DFT results

crystal; space group; functional; remark; excess enthalpy over a mechanical mixture of I4/m RhNi4 and I4/m RhPt4 [meV per atom]
RhNi2Pt2; C2/m; DFT (r2SCAN); doubtful; -61.55